Simulation summary

HSE06 on r²SCAN geometries run on a-Ga-Zn-O (cation ratio Ga:Zn = 5:1), Zn atom (bonded to 3 O; to 4 O without the defect; 3.18 Å from the defect) at interstitial H (charge -1; as a hydroxyl; nearest metals Ga at 2.5 Å, Ga at 2.6 Å, Ga at 2.6 Å, Ga at 2.7 Å and Ga at 2.8 Å) (remark: such values missed their lab check; a learned potential made the glass; metals trap two of the electrons, and in HSE06 such forms are almost never as stable as charge +1) finished: ⁶⁷Zn C_Q = 46.1 MHz
DFT-HSE06 run on HfO₂:Co (Pca2₁, 3.12% cation-site substitution, 1.56% of O sites vacant for charge balance), fully relaxed, one Hf₃₁CoO₆₃ special quasirandom structure (SQS), single-domain, x_1 along the long axis and x_3 along P, with P referenced to fluorite (remark: not checked against measurements) finished: piezoelectric modulus e33 = -1.19 C m⁻², piezoelectric modulus e31 = -1.77 C m⁻², piezoelectric modulus e32 = -1.42 C m⁻², piezoelectric modulus e15 = -0.30 C m⁻², piezoelectric modulus e24 = 0.50 C m⁻²
DFT (LDA) run on polar Pca2₁ orthorhombic ZrO₂, coherent (nucleation-free) switching with polar-spacer role reversal, (001) film, -1% biaxial strain (remark: not checked against measurements) finished: ΔE_sw (switching barrier) = 40.1 meV per formula unit, c-axis spontaneous polarization, half the polarization change on switching = 59.2 μC/cm2
HSE06-D3(BJ)//r²SCAN+rVV10 run on Si(001)-2×1 with H termination, neutral Sn atom on Si's site, simulation box cross-sectional area: 2.36 nm2 (remark: its k-points omit Γ, so the gap may be too wide) finished: computed gap of the thin slab with its surface states (with Sn in the sixth atomic layer) = 1.77 eV, highest occupied level of the slab (with Sn in the sixth atomic layer, relative to vacuum) = -5.23 eV, lowest unoccupied level of the slab (with Sn in the sixth atomic layer, relative to vacuum) = -3.46 eV, computed gap of the thin slab with its surface states (with Sn in the ninth atomic layer) = 1.77 eV, highest occupied level of the slab (with Sn in the ninth atomic layer, relative to vacuum) = -5.23 eV, lowest unoccupied level of the slab (with Sn in the ninth atomic layer, relative to vacuum) = -3.46 eV
HSE06 on r²SCAN geometries run on amorphous InGaZnO₄ cooled from the melt at 270 K/ps, Zn atom (bonded to 4 O; 3.00 Å from the defect) at an O vacancy holding two H (charge 0; as two H on metals; the missing O was bonded to 2 In and 1 Ga; nearest metals Ga at 1.8 Å, In at 2.3 Å, Zn at 2.8 Å, In at 2.9 Å and Zn at 3.5 Å) (remark: such values missed their lab check; a learned potential made the glass; includes a lasting rearrangement of the glass) finished: ⁶⁷Zn C_Q = -20.0 MHz
HSE06 ΔSCF run on HfO2/SiO2 on Si(110), O atom (bonded to 2 Si at 1.61 to 1.67 Å with an angle of 141°; 3.3 Å from the defect's centre; 0.6 Å into the amorphous SiO2 from the Si/SiO2 interface at the channel's lower face) at a Si dangling bond (backed by three Si, a centre of the Pb family) (charge -1; 0.6 Å into the Si from the Si/SiO2 interface at the channel's lower face) in a stack (remark: atoms' shifts narrowly missed their lab check; one small model of the interface) finished: ΔBE (O 1s, same atom, with defect minus without) = -0.48 eV
r²SCAN+rVV10 run on polar Pca2₁ ZrO₂ with cation-site fractions of 9.38% Y and 9.38% V, fully relaxed, single Zr₂₆Y₃V₃O₆₄ SQS (remark: the polar phase is strongly distorted) finished: crystal density = 5.758 g/cm^3, effective IR-active phonon frequency = 238 cm-1
optB86b-vdW on r²SCAN geometries run on cubic TiRu in Pm3̄m, Mo_Ti (remark: not checked against measurements) finished: heat of solution of molybdenum (references: bulk Mo and bulk Ti) = 1.99 eV
DFT-PBEsol run on Sr-substituted m-phase HfO₂ (P21/c) with a Sr cation fraction of 3.12% and a compensating O-vacancy fraction of 1.56%, polar-phase (001) in-plane lattice, ε_∥ = +3%, this phase in its lowest-energy epitaxial orientation, single quasirandom Hf₃₁SrO₆₃ supercell (remark: not checked against measurements) finished: one third of the trace of the static dielectric tensor at fixed strain = 18.8, static permittivity normal to the film at fixed strain, with its long axis in the film's plane and its twofold axis in the film's plane = 20.6, orientationally averaged ε_∞ = 4.87, lowest eigenvalue of the clamped static dielectric tensor = 16.1, middle principal static relative permittivity at fixed strain = 19.7, largest eigenvalue of the static dielectric tensor at fixed strain = 20.6
rev-vdW-DF2 run on Ta(CH₃O)(NH₃)* + CH₃O* formation from Ta(CH₃O)₂(NH₃)* on the (101̄1) plane of ε-TaN with a terminating N layer finished: length of the breaking Ta-O bond in the transition state = 3.20 Å, modulus of the imaginary harmonic frequency of the transition structure on a rigid slab = 70 cm-1, net Bader charge of the adsorbate at the transition state = 0.29 e, ZPE difference between transition state and initial state = -0.04 eV
r²SCAN+rVV10 run on bilayer H-MoTe₂ with 3R-type AbA BcB stacking, biaxially strained by -4%, stacking written from the bottom layer up, anion sites capitalized (remark: not checked against measurements) finished: valence band maximum relative to the vacuum above (at M) = -4.895 eV, proportion of the valence-band-edge state localised in layer 1 from the bottom = 37 %, proportion of the valence-band-edge state localised in layer 2 from the bottom = 63 %, conduction band edge E_c at 0.58 of the Γ–K distance from the zone center, relative to the vacuum level on the upper side = -3.901 eV, layer 1 character of the conduction-band minimum (bottom layer = 1) = 56 %, layer 2 character of the conduction-band minimum (bottom layer = 1) = 44 %
LAK on r²SCAN geometries run on amorphous multicomponent oxide with In, Ga and Zn cations in a mole ratio of 2:1:1, O atom (bonded to 2 In, 1 Ga and 1 Zn; 4.00 Å from the defect) at an O vacancy (charge +2; the missing O was bonded to 2 In and 1 Ga; nearest metals In at 2.2 Å, Ga at 2.7 Å, Zn at 2.7 Å, In at 2.7 Å and Zn at 3.0 Å) (remark: such values missed their lab check; a learned potential made the glass) finished: ¹⁷O C_Q = 2.76 MHz
rev-vdW-DF2 run on uncoated AlN(101̄0) substrate, ordered monolayer of the thiol C12H26S (R-SH → RS* + H*, R = dodecyl, H* on a surface anion), 2.59 × 10¹⁴ molecules/cm², 2 per cell (remark: this kind of calculation missed its lab check; such changes were mostly too negative) finished: surface-dipole contribution to the work function change on coating (vacuum-level step, no band bending) = -0.69 eV
LAK ΔSCF on r²SCAN geometries run on amorphous multicomponent oxide with In, Ga and Zn cations in a mole ratio of 4:1:1, O atom (of a hydroxyl; neighbours Ga at 1.85 Å (which has 4 O), In at 2.16 Å (4 O); H at 1.007 Å; 1.01 Å from the defect) at an O vacancy holding two H (charge +2; as one H on metal and a hydroxyl; the missing O was bonded to 2 In, 1 Ga and 1 Zn; nearest metals In at 1.6 Å, Ga at 2.4 Å, In at 2.5 Å, Zn at 2.8 Å and In at 3.7 Å) (remark: a learned potential made the glass; without the cell's charged background, about 0.2 eV higher per unit of positive charge) finished: E_B(O 1s) − ⟨E_B(O 1s, defect-free film)⟩ = 1.48 eV
r²SCAN+rVV10 run on amorphous Al₂O₃ with a surface OH density of 7.2 nm⁻², B atom (bonded to 3 H, and to O of the surface) of intact adsorbed BH3, θ = 0.90 nm⁻² (remark: one small patch, and a learned potential made the glass; the surface is metastable, as it has a lower form; a bond of the surface opens) finished: shortest B-H bond distance = 1.21 Å, largest bonded B–H distance = 1.23 Å, B–O bond length to the surface = 1.58 Å, vertical offset Δz from the highest non-H atom of the pre-adsorption surface = -0.2 Å
B2GP-PLYP-D3(BJ)//ωB97X-D3(BJ) run on reaction Al(CF₃)Cl₂(g) → Al(CF₃)Cl(g) + Cl(g) (remark: not checked against measurements) finished: energy required to break the bond at T = 0 K = 4.93 eV
rev-vdW-DF2 run on the reaction CH3CH2CH2C* → CH3CH2CHC* + H* on N/Ti-terminated TiN(100) finished: length of the breaking C-H bond in the transition state = 1.87 Å, modulus of the imaginary harmonic frequency of the transition structure on a rigid slab = 220 cm-1, net Bader charge of the adsorbate at the transition state = -0.48 e, ZPE difference between transition state and initial state = -0.14 eV
r²SCAN + T-matrix run on c-BP, Sb_B, q = +2 (remark: not checked against measurements) finished: resonance frequency for phonon scattering = 3.8 THz
harmonic transition-state theory on r²SCAN+rVV10//rev-vdW-DF2 run on surface reaction Ta(CH₃)₃Cl₂(ads) + AlH(CH₃)₂(ads) → Ta(CH₃)₃Cl(ads) + AlH(CH₃)₂Cl(ads) on Al-terminated Al₃Ta(110) (remark: the same calculation in rev-vdW-DF2 missed its lab check on barriers; an adsorbed state has a lower form, perhaps behind a barrier; DFT didn't follow the whole path) finished: log10 k_fwd (s⁻¹ per site, unit coverages) at 200 °C = 3.5, log10 k_fwd (s⁻¹ per site, unit coverages) at 300 °C = 5.1, log10 k_fwd (s⁻¹ per site, unit coverages) at 400 °C = 6.2
optB88-vdW//rev-vdW-DF2 run on the reaction Ta(CO)4* → Ta(CO)3* + CO* on Si-terminated TaSi2(10-12) (remark: the same calculation in rev-vdW-DF2 missed its lab check; the surface itself rearranges; the barrier may be too low, as DFT didn't follow the whole path) finished: forward barrier E_a,fwd, referenced to the adsorbed reactant = 0.27 eV
harmonic transition-state theory on RPBE//rev-vdW-DF2 run on Mo(PF)F* dissociation into MoF* and PF* on Mo(110) finished: log10 of the rate constant of the forward reaction in s⁻¹ at 200 °C = 5.6, log10 of the rate constant of the forward reaction in s⁻¹ at 300 °C = 6.9, log10 of the rate constant of the forward reaction in s⁻¹ at 400 °C = 7.8, log10 of the reverse rate constant in s⁻¹ at 300 °C, per site at unit coverages = 5.8
RPBE//r²SCAN+rVV10 run on β-Si₃N₄(0001) surface with 6.0 OH groups and 6.0 NH groups per nm², etch step (*N)SiF3 + HF(g) + H2O(g) → *NH + H2O(g) + SiF4(g) (HF breaking the last Si-N back bond, with H2O as the proton's relay; once the site has reacted with 2 HF), simulation box with 1.50 nm² in-plane area (remark: not checked against measurements; the surface is metastable, as it has a lower form) finished: co-adsorption energy of the two reactant molecules (negative if bound) = -0.52 eV, reaction energy from separated reactants to separated products = -1.26 eV, energy of the adsorbed products relative to the separated reactants = -1.26 eV, product desorption energy (total for both gas molecules) = -0.01 eV
r²SCAN on r²SCAN+rVV10 geometries run on hydroxylated wurtzite ZnO(0001) (5.6 bridging OH/nm²), surface O atom (bonded to H and 2 Zn; accepting an H bond from O, donating an H bond to O; 0.2 Å above the adsorbate-free surface's top heavy atom) beside the adsorbed product of the step O-ZnEt* + O3 → O-Zn(CH2CH2-OOOH)* (earlier: ZnEt2 binds at O-H and loses Et as C2H6), θ = 0.92 nm⁻² (remark: the slab has an unscreened polarization field; the product may have lower forms) finished: Bader effective charge of oxygen in the ground state = -1.28 e, Bader charge on core-ionised O, counting the hole's positive charge = -0.86 e
ωB97X-D3(BJ) run on gaseous nacnac⁺, singlet, rearranged, cation of: the neutral radical of the N,N'-dimethyl-2,4-pentanediiminato ligand finished: charge on each nitrogen atom by Hirshfeld partitioning = 0.03 e